Within MS-B86bl, Ti₂Nb₂Mo₂CoCu (P-4m2) is found to have a near-Fermi-level density of states (DOS, window half-width ≈ 0.4 eV) of 0.728 states/eV per atom, a spin polarization near the Fermi level of 11.62 % and a largest atomic spin magnetic moment of 1.206 Bohr magnetons. A neutral In-on-Co antisite in Zr3Co2In3 (P31m) (24-atom cell) was studied in GAM, where its near-Fermi-level density of states (DOS, window half-width ≈ 0.4 eV) equals 0.630 states/eV per atom. Within BEEF-vdW, TiNbSi₄ (C2/m) is found to have a near-Fermi-level density of states (DOS, window half-width ≈ 0.4 eV) of 0.421 states/eV per atom. A neutral N vacancy (3-fold site) in LiSr₂Fe₂N₃ (C2/c) (32-atom cell) was studied in SOGGA, where its near-Fermi-level density of states (DOS, window half-width ≈ 0.4 eV) equals 0.470 states/eV per atom, its spin polarization near the Fermi level equals 1.23 %, its total spin moment per cell equals 0.129 Bohr magnetons and its largest atomic spin magnetic moment equals 1.777 Bohr magnetons. Within HSE06, Rh₂NiAl (P4/mmm) is found to have a near-Fermi-level density of states (DOS, window half-width ≈ 0.4 eV) of 0.601 states/eV per atom. Neutral antisite Mg on the Fe sublattice in Mg₂Fe₃P (R-3m) (24-atom cell) was studied in PBEsol (remark: not the ground state), where its near-Fermi-level density of states (DOS, window half-width ≈ 0.4 eV) equals 0.733 states/eV per atom, its spin polarization near the Fermi level equals -29.39 %, its total spin moment per cell equals 15.98 Bohr magnetons and its largest atomic spin magnetic moment equals 1.681 Bohr magnetons. Within PBEsol, a neutral O vacancy (next to 1 Ir) in Sc2IrInO8 (Cmmm) (24-atom cell) is found to have a near-Fermi-level density of states (DOS, window half-width ≈ 0.4 eV) of 0.490 states/eV per atom. A substitutional Si impurity at the Ga site in In₃GaNAs₃ (P1) (1 in 4) was studied in HSE06, where its near-Fermi-level density of states (DOS, window half-width ≈ 0.4 eV) equals 0.081 states/eV per atom. A neutral Pd vacancy in Pd₂Au₈Al (P-1) (33-atom cell) was studied in r²SCAN, where its near-Fermi-level density of states (DOS, window half-width ≈ 0.4 eV) equals 0.338 states/eV per atom. Within HSE06, a substitutional Ir impurity at the Rh site in ScRh₂CoC (P4/mmm) (1 in 12) is found to have a near-Fermi-level density of states (DOS, window half-width ≈ 0.4 eV) of 0.170 states/eV per atom. Ti3Ru (Cmcm) was studied in r²SCAN, where its near-Fermi-level density of states (DOS, window half-width ≈ 0.4 eV) equals 0.937 states/eV per atom. A substitutional Au impurity at the Ir site in ZrIr₂Cu (P4/mmm) (25% Au) was studied in WC, where its near-Fermi-level density of states (DOS, window half-width ≈ 0.4 eV) equals 0.298 states/eV per atom. Al substituting for Pd in B2 PdCu (Pm-3m) (1 in 16) was studied in r²SCAN, where its near-Fermi-level density of states (DOS, window half-width ≈ 0.4 eV) equals 0.468 states/eV per atom. Cu₂Sn (P4/nmm) was studied in HSE06 (remark: doubtful), where its near-Fermi-level density of states (DOS, window half-width ≈ 0.4 eV) equals 0.265 states/eV per atom. Within PBEsol, a neutral Ir vacancy (next to 2 In and 10 Ir) in Ir₇In (Fm-3m) (32-atom cell) is found to have a near-Fermi-level density of states (DOS, window half-width ≈ 0.4 eV) of 0.826 states/eV per atom. Within HSE06, neutral interstitial Ti in Ba₂Ti₂O₅ (P4/mmm) (36-atom cell) is found to have a near-Fermi-level density of states (DOS, window half-width ≈ 0.4 eV) of 0.274 states/eV per atom. A neutral H interstitial in BaRh2B2 (I4/mmm) (25-atom cell) was studied in HSE06, where its near-Fermi-level density of states (DOS, window half-width ≈ 0.4 eV) equals 0.225 states/eV per atom. A substitutional Zr impurity at the Ta site in TaCrGaC (P-6m2) (1 in 8) was studied in r²SCAN, where its near-Fermi-level density of states (DOS, window half-width ≈ 0.4 eV) equals 0.402 states/eV per atom, its spin polarization near the Fermi level equals 24.51 %, its total spin moment per cell equals 14.77 Bohr magnetons and its largest atomic spin magnetic moment equals 1.989 Bohr magnetons. Within r²SCAN, a substitutional Y impurity at the Sc site (next to 1 C, 1 N and 4 O) in Sc₄CNO₂ (I4/mmm) (1 in 16) is found to have a near-Fermi-level density of states (DOS, window half-width ≈ 0.4 eV) of 0.196 states/eV per atom. YSc₃Cu₄ (P4/mmm) was studied in r2SCAN+SOC, where its near-Fermi-level density of states (DOS, window half-width ≈ 0.4 eV) equals 0.691 states/eV per atom. A neutral Al vacancy (next to 1 Ag, 2 Al, 3 Cu and 6 Ti) in Ti4AgCu3Al4 (Amm2) (36-atom cell) was studied in r2SCAN+rVV10, where its near-Fermi-level density of states (DOS, window half-width ≈ 0.4 eV) equals 0.550 states/eV per atom, its spin polarization near the Fermi level equals 1.78 % and its largest atomic spin magnetic moment equals 1.228 Bohr magnetons. Within PBEsol, a substitutional Pb impurity at the Ir site in Sc₆IrTe₂ (P31m) (1 in 6) is found to have a near-Fermi-level density of states (DOS, window half-width ≈ 0.4 eV) of 1.028 states/eV per atom. A substitutional Ti impurity at the Ta site in TaRhNiZn (I-4m2) (1 in 8) was studied in r²SCAN (remark: doubtful: the average over energy may be far from the value at the Fermi level itself, and can even change the other way), where its near-Fermi-level density of states (DOS, window half-width ≈ 0.4 eV) equals 0.377 states/eV per atom. Neutral antisite Ti on the Cu sublattice (12-fold site) in Ti₃Cu₄Si₂ (P-62m) (27-atom cell) was studied in HSEsol, where its near-Fermi-level density of states (DOS, window half-width ≈ 0.4 eV) equals 0.423 states/eV per atom.